Calculated properties

- FeAsO4 (ferric arsenate) (Pmn21): r²SCAN+U avg. spin mag. moment per Fe (own + induced) 5 μ_B
- RuAs4 (P21/c): r²SCAN conduction-band density-of-states effective mass 0.84 m0, effective density of states for electrons at T = 300 K 1.9e+19 cm⁻³, E_CB2 − E_CB1 0.54 eV, hole effective mass m_h* 0.52 m0, hole DOS mass m_dh 0.99 m0, effective DOS N_v (T = 300 K) 2.5e+19 cm⁻³
- apatite-type Pb5P3O12I: r²SCAN shifted to the HSE06 gap n(0) 2.10, optical permittivity ε_opt 4.40, n(589 nm) 2.16, double refraction at long wavelengths 0.018, birefringence value (Δn) at λ = 589 nm 0.023, V_d 22
- Cs2Mg(SO4)2·6H2O (P21/c): r²SCAN K/G 2.83, v_l 3.79 km/s, shear sound velocity 1.86 km/s, average elastic wave velocity v_m 2.09 km/s, T_Debye 274 K, amorphous limit of the lattice thermal conductivity 0.81 W/m-K
- SrGe2F11 (Ima2): r²SCAN V/N 16.3 A^3/atom
- AlSb2O6 (P321): r²SCAN reflectance dip wavelength 750 nm, reflectivity at the dip wavelength 3 %
- AuPt2Ca3 (Cmmm): r²SCAN density of states at the Fermi level 0.28 per eV per atom
- InPd5Sc2 (Pbam): r²SCAN unscreened Drude plasma energy 2.56 eV, smallest principal Drude plasma energy ħω_p 2.26 eV, lowest plasmon energy ħω_pl 9.85 eV, solar absorptivity of the opaque material 44 %, visible light transmittance of a 10 nm film 17 %, spectral width of the hyperbolic regime 0.00 eV
- Bi4Ti4Hf (I4/m): r²SCAN abs(m_spin) on Hf (SOC) 0.32 μ_B, abs(m_spin) on Ti (SOC) 0.88 μ_B, total spin moment M_spin with spin–orbit coupling (SOC) 4.57 μB per formula unit
- TlSeS2 (P1): r²SCAN+rVV10 V/N 28.1 A^3/atom
- RuP3O9 (C2/c): r²SCAN shifted to the HSE06 gap calculated E_onset − E_g 0.02 eV, photon energy at which the direct absorption coefficient reaches 10 μm⁻¹ 3.71 eV, α_direct at λ = 589 nm 0.00 per μm, limiting efficiency of a 0.5-micrometre-thick solar cell based on the direct absorption spectrum 6.9 %
- Pb2Cu(AsO4)2 (C2/m): r²SCAN+U formation enthalpy -1.41 eV atom⁻¹
- ZnCu2SiTe2S2 (C2): HSE06 calculated band gap 1.78 eV
- MgPt6Cu (Fm-3m): r²SCAN rigidity modulus 77.9 GPa, modulus of elasticity 209 GPa, lateral contraction ratio ν 0.34, crystallographic density D_x 17.6 g cm⁻³, bulk modulus −V(∂P/∂V) 224 GPa, universal elastic anisotropy (A_U) 0.38
- ReLiBr6 (C2/m): r²SCAN+rVV10 V/N 27.1 A^3/atom
- K2MnO4 (potassium manganate) (Pnma): r²SCAN+U effective DOS N_v (T = 300 K) 1.6e+20 cm⁻³, valence-band separation E_v1 − E_v2 within the VBM spin channel 0.00 eV, absolute VBM↑–VBM↓ separation 1.53 eV